Simulation summary

ZnEt2 adsorbed on α-cristobalite SiO2(101) with 2.4 OSiMe3 and 2.4 OH per nm², intact molecule, surface coverage 0.61 nm^-2 | HSE06-D3//r2SCAN+rVV10 (remark: not checked against measurements; distant slab atoms move, so it may depend on the cell's size; one of several forms of this termination) | adsorption energy (negative if bound) -0.88 eV
Mo(NMe2)4 adsorbed on amorphous Al2O3 with 7.2 OH per nm², coverage 0.90 per nm², intact | r2SCAN+rVV10 (remark: not checked against measurements; one small patch, and a learned potential made the glass; the surface is metastable, as it has a lower form; at best metastable, as a reacted form is lower in r2SCAN+rVV10) | adsorption energy (negative if bound) -1.48 eV
HI on Mo(111) | r2SCAN+rVV10//rev-vdW-DF2 (remark: the same calculation in rev-vdW-DF2 missed its lab check) | adsorption energy (negative if bound) -0.92 eV
SiH₂I₂ on Si(100)(2×1) with a single OH and a single H on each dimer, the OH groups aligned on one side of the row, intact molecule, surface coverage 0.85 nm^-2 | HSE06-D3//r2SCAN+rVV10 (remark: not checked against measurements) | adsorption energy (negative if bound) -0.69 eV
SiI₄ adsorbed on the amorphous HfO₂ surface carrying 6.7 OH per square nanometre, intact molecule, surface coverage 0.84 nm^-2 | RPBE-D3//r2SCAN+rVV10 (remark: not checked against measurements; one small patch, and a learned potential made the glass; at best metastable, as a reacted form is lower in r2SCAN+rVV10) | adsorption energy (negative if bound) -1.09 eV
CH₃C(CH₂)OH on Ru(0001) | r2SCAN+rVV10//rev-vdW-DF2 (remark: the same calculation in rev-vdW-DF2 missed its lab check) | adsorption energy (negative if bound) -1.87 eV | formation energy (against CH4(g), H2O(g) and H2(g)) 1.85 eV